With r2SCAN+rVV10, we obtain for hexagonal Cr2AlC(0001) on ferroelectric orthorhombic ZrO2(210) (remark: this method failed a lab check: work of separation) a work of separation (WoS) of 1.79 J/m2.